Computed values

formula	symmetry	case	method	remark	result
Nb5BSi3	P63/mcm	Al substituting for B, 1 in 4	OFR2	-	density of states within about 0.4 eV of the Fermi level 0.462 states/eV per atom
trigonal Ag$_3$MgCa$_2$	P-3m1	tantalum atom occupying a calcium lattice site (TaCa) (site 2 of 3), 1/12 substitution	r²SCAN	-	density of states within about 0.4 eV of the Fermi level 0.522 states/eV per atom
tetragonal Ga$_2$Pt$_2$Ba	P4/nmm	neutral barium monovacancy (VBa), supercell size: 30 atoms	r²SCAN+SOC	-	density of states within about 0.4 eV of the Fermi level 0.495 states/eV per atom
full-Heusler AlFeCo$_2$	-	tin atom occupying an iron lattice site (SnFe), 1/8 substitution	HSEsol	-	density of states within about 0.4 eV of the Fermi level 0.384 states/eV per atom; spin polarisation near the Fermi level -25.68 %; net spin moment of the cell 37.5 μB; largest spin moment on one atom 3.188 μB
L12 PdCu3	Pm-3m	Mo substituting for Pd, 1 in 8	HSE06	-	density of states within about 0.4 eV of the Fermi level 0.333 states/eV per atom
tetragonal GaRh$_6$Cr	P4/mmm	neutral gallium on the chromium site (GaCr), supercell size: 32 atoms	PBEsol	-	density of states within about 0.4 eV of the Fermi level 0.957 states/eV per atom; spin polarisation near the Fermi level 3.17 %; net spin moment of the cell 0.661 μB; largest spin moment on one atom 0.659 μB
trigonal Rh$_9$La$_3$P$_2$	P-3m1	neutral rhodium on the phosphorus site (RhP), supercell size: 28 atoms	PBEsol	-	density of states within about 0.4 eV of the Fermi level 0.829 states/eV per atom
La2Rh4AgSb3	P-4m2	Ba substituting for La, 1 in 8	N12	-	density of states within about 0.4 eV of the Fermi level 0.695 states/eV per atom
tetragonal NbTaTi$_2$N$_4$	I4/mmm	sulfur atom occupying a nitrogen lattice site (SN) (next to 1 Nb, 1 Ta and 4 Ti), 1/20 substitution	PBEsol	-	density of states within about 0.4 eV of the Fermi level 0.432 states/eV per atom
orthorhombic GaZnAuTi	Pmmm	magnesium atom occupying a zinc lattice site (MgZn), 1/8 substitution	PBEsol	-	density of states within about 0.4 eV of the Fermi level 0.599 states/eV per atom
monoclinic BaCa$_2$La$_3$Ge$_3$Sn$_3$	C2	-	AM05	-	density of states within about 0.4 eV of the Fermi level 0.675 states/eV per atom
FePd6Al	P4/mmm	-	r²SCAN+rVV10	-	density of states within about 0.4 eV of the Fermi level 0.687 states/eV per atom; spin polarisation near the Fermi level -16.90 %; largest spin moment on one atom 3.583 μB
hexagonal Zn$_4$AuHf	P6/mmm	neutral gold monovacancy (VAu), supercell size: 36 atoms	r²SCAN	-	density of states within about 0.4 eV of the Fermi level 0.349 states/eV per atom
monoclinic NiPdSr$_2$As$_4$	Pm	-	r²SCAN+SOC	-	density of states within about 0.4 eV of the Fermi level 0.383 states/eV per atom
tetragonal Mo$_5$Ta$_2$Ti	I4/mmm	neutral tantalum monovacancy (VTa), supercell size: 32 atoms	r²SCAN+SOC	-	density of states within about 0.4 eV of the Fermi level 0.810 states/eV per atom
TaNb4Se2S2	C2/m	-	PBEsol	-	density of states within about 0.4 eV of the Fermi level 0.511 states/eV per atom
Ru2PtNiAl4	P4/mmm	-	r²SCAN+rVV10	-	density of states within about 0.4 eV of the Fermi level 0.288 states/eV per atom
AuAg5Zn6	P-1	neutral Zn vacancy (12-fold site), 24-atom cell	PBEsol	doubtful: the k-mesh, or the interpolation on it, may be too coarse	density of states within about 0.4 eV of the Fermi level 0.271 states/eV per atom
orthorhombic IrNb	Pmma	vanadium atom occupying a niobium lattice site (site 2 of 2), 1/12 substitution	r²SCAN	-	density of states within about 0.4 eV of the Fermi level 0.833 states/eV per atom
cubic Zn$_2$AuZr	F-43m	cadmium atom occupying a zinc lattice site (CdZn) (next to 4 Au and 4 Zn), 1/16 substitution	PBEsol	-	density of states within about 0.4 eV of the Fermi level 0.343 states/eV per atom
tetragonal WNb	P4/nmm	neutral tungsten monovacancy (VW), supercell size: 32 atoms	HSE06	-	density of states within about 0.4 eV of the Fermi level 0.617 states/eV per atom
orthorhombic CoFeSi	Pnma	iridium atom occupying a cobalt lattice site (IrCo), Ir doping level: 25%	PBEsol	-	density of states within about 0.4 eV of the Fermi level 1.074 states/eV per atom; spin polarisation near the Fermi level -22.09 %; net spin moment of the cell 5.663 μB; largest spin moment on one atom 1.981 μB
orthorhombic Sn$_2$CuPdLa	Cmme	platinum atom occupying a palladium lattice site (PtPd), 1/6 substitution	HSE06	-	density of states within about 0.4 eV of the Fermi level 0.347 states/eV per atom
trigonal Pt$_5$S$_4$Se$_5$Te	P3m1	neutral selenium on the sulfur site (SeS) (site 2 of 4), supercell size: 45 atoms	GFN1-xTB (tight binding)	-	density of states within about 0.4 eV of the Fermi level 0.313 states/eV per atom